Simulation summary

PBEsol on HSE06 geometries gives Hf on Al's site next to S on N's site in wurtzite AlN [P63mc] (charge 0, spin 1, about C3v symmetry, nucleus: N with 4 Al at 1.93 to 1.96 Å and 1 Hf at 2.45 Å, 2.45 Å from the atom with the most spin) an a_iso(¹⁴N) of -1.15 MHz, a nitrogen-14 anisotropic hyperfine parameter (A∥ − a)/2 of -0.49 MHz, a ¹⁴N quadrupole coupling constant e²qQ/h of 0.50 MHz and a net spin within the atom's Voronoi cell of 0.061 electrons.
r2SCAN on HSE06 geometries predicts that Mg on B's site next to N on B's site in h-BN [P63/mmc] (at the measured lattice, charge 0, spin 1/2, about C1 symmetry, nucleus: N with 1 N at 1.41 Å and 2 B at 1.46 to 1.54 Å, 1.41 Å from the atom with the most spin) (remark: in a test radical the isotropic part was over 25% off the all-electron value) has an a_iso(¹⁴N) of 1.35 MHz and a nitrogen-14 anisotropic hyperfine parameter (A∥ − a)/2 of 4.32 MHz.
HSE06 gives the vacancy–Sn complex (VGa–SnGa) in alpha-gallium nitride (charge 0, spin 1, about Cs symmetry, nucleus: N with 3 Ga at 1.92 to 1.93 Å, with the most spin, mean of 2 alike) an a_iso(¹⁴N) of 18.6 MHz, a nitrogen-14 anisotropic hyperfine parameter (A∥ − a)/2 of 19.5 MHz, a ¹⁴N quadrupole coupling constant e²qQ/h of 4.25 MHz, a η_EFG of 0.03, a net spin within the atom's Voronoi cell of 0.861 electrons and a local s-channel spin population (PAW-sphere projection) of 0.024 electrons.